DFT results

When Si diffusion by exchange with a vacancy in iridium(IV) oxide (No. 136) (Ir-site substitutional–vacancy pair, vacancy also on the Ir site) is calculated with optB86b-vdW on r2SCAN geometries (remark: the same calculation in r2SCAN missed its lab check), the diffusion activation energy at constant vacancy concentration is 4.00 eV.
When Nb diffusion by exchange with a vacancy in IrAl (No. 221) (Al-site substitutional–vacancy pair, vacancy also on the Al site) is calculated with optB86b-vdW on r2SCAN geometries (remark: the same calculation in r2SCAN missed its lab check; may not be converged with the cell's size), the diffusion activation energy at constant vacancy concentration is 3.12 eV.
When Os migration by the vacancy mechanism in Ni2Al3 (P-3m1) (on Ni's site, paired with a vacancy of Ni) is calculated with DFT-r2SCAN (remark: this method missed its lab check), the diffusion activation energy at constant vacancy concentration is 2.78 eV.
We ran DFT-r2SCAN on Ga diffusion by exchange with a vacancy in platinum dialuminide (No. 225) (Al-site substitutional–vacancy pair, vacancy also on the Al site) (remark: this method missed its lab check) and found that its diffusion activation energy at constant vacancy concentration is 0.97 eV.
We ran optB86b-vdW on r2SCAN geometries on Zr diffusion by exchange with a vacancy in niobium subnitride (No. 162) (Nb-site substitutional–vacancy pair, vacancy also on the Nb site) (remark: the same calculation in r2SCAN missed its lab check) and found that its diffusion activation energy at constant vacancy concentration is 3.06 eV.
When Bi diffusion by exchange with a vacancy in tungsten hemicarbide (No. 162) (W-site substitutional–vacancy pair, vacancy also on the W site) is calculated with DFT-r2SCAN (remark: this method missed its lab check), the diffusion activation energy at constant vacancy concentration is 1.86 eV.
When Si migration by the vacancy mechanism in NbB2 (P6/mmm) (on Nb's site, paired with a vacancy of Nb) is calculated with PBEsol on r2SCAN geometries (remark: the same calculation in r2SCAN missed its lab check; a structure wasn't relaxed in its final electronic state; an upper bound), the diffusion activation energy at constant vacancy concentration is 3.94 eV.
We ran DFT-r2SCAN on Ge diffusion by exchange with a vacancy in niobium(III) nitride (No. 187) (N-site substitutional–vacancy pair, vacancy also on the N site) (remark: this method missed its lab check; a structure wasn't relaxed in its final electronic state) and found that its diffusion activation energy at constant vacancy concentration is 3.66 eV.
We ran PBEsol on r2SCAN geometries on Au diffusion by exchange with a vacancy in tungsten monocarbide (No. 187) (C-site substitutional–vacancy pair, vacancy also on the C site) (remark: the same calculation in r2SCAN missed its lab check; an upper bound) and found that its diffusion activation energy at constant vacancy concentration is 3.01 eV.
We ran DFT-r2SCAN on vanadium diffusion by exchange with a vacancy in titanium diboride (No. 191) (Ti-site substitutional–vacancy pair, vacancy also on the Ti site) (remark: this method missed its lab check; may not be converged with the cell's size) and found that its diffusion activation energy at constant vacancy concentration is 5.74 eV.
When Cu diffusion by exchange with a vacancy in ScAl (No. 221) (Al-site substitutional–vacancy pair, vacancy also on the Al site) is calculated with optB86b-vdW on r2SCAN geometries (remark: the same calculation in r2SCAN missed its lab check; the whole cell distorts, so it may depend on the cell's size), the diffusion activation energy at constant vacancy concentration is 2.56 eV.
We ran DFT-r2SCAN on Ge migration by the vacancy mechanism in Ti2CN (I41/amd) (an ordered alloy, on Ti's site, paired with a vacancy of Ti) (remark: this method missed its lab check) and found that its diffusion activation energy at constant vacancy concentration is 3.61 eV.
When Ga diffusion by exchange with a vacancy in vanadium(III) nitride (No. 187) (N-site substitutional–vacancy pair, vacancy also on the N site) is calculated with RPBE on r2SCAN geometries (remark: the same calculation in r2SCAN missed its lab check; a structure wasn't relaxed in its final electronic state; an upper bound), the diffusion activation energy at constant vacancy concentration is 2.56 eV.
When In diffusion by exchange with a vacancy in nickel disilicide (No. 225) (Si-site substitutional–vacancy pair, vacancy also on the Si site) is calculated with DFT-r2SCAN (remark: this method missed its lab check; an upper bound), the diffusion activation energy at constant vacancy concentration is 1.20 eV.
When Bi diffusion by exchange with a vacancy in rhodium aluminide (No. 221) (Rh-site substitutional–vacancy pair, vacancy also on the Rh site) is calculated with optB86b-vdW on r2SCAN geometries (remark: the same calculation in r2SCAN missed its lab check; may not be converged with the cell's size; an upper bound), the diffusion activation energy at constant vacancy concentration is 2.79 eV.
We ran PBEsol on r2SCAN geometries on Re diffusion by exchange with a vacancy in vanadium aluminium carbide (No. 194) (Al-site substitutional–vacancy pair, vacancy also on the Al site) (remark: the same calculation in r2SCAN missed its lab check) and found that its diffusion activation energy at constant vacancy concentration is 1.45 eV.